* Cd₂ZnTeO₆ (P2₁/c, No. 14): r2SCAN magnetization M 0.00 Bohr magnetons per atom